DFT results

silicon carbide in F-43m, C-site F at the 90° Si-core Shockley partial, Burgers vector 1/6⟨112⟩, line along ⟨110⟩, glide plane (111), core structure: glide set, with the double-period reconstruction, one defect per 12.3 Å of line; DFT (r2SCAN) (remark: this method missed its lab check in Si; an electronic state is unsure); segregation energy from the bulk (charge state +2) to the dislocation core (charge state +1), Fermi level at mid-gap, sign chosen so that positive means attraction 2.24 eV; dislocation binding energy of the defect with charge +2, positive if attractive 1.52 eV; dislocation binding energy of the defect with charge +1, positive if attractive 2.25 eV
silicon in Fd-3m, interstitial argon atom at a pure-edge Lomer dislocation, Burgers vector 1/2⟨110⟩, line along ⟨110⟩, glide plane (001), core structure: 5/7 ring, one defect per 15.4 Å of line; HSE06 on r2SCAN geometries (remark: the same calculation in r2SCAN missed its lab check; the crystal between the cell's cores is strongly sheared); defect–dislocation binding energy at EF = EV + 0.23 eV, positive for attraction 3.71 eV; defect–dislocation binding energy at EF = EV + 0.93 eV, positive for attraction 3.77 eV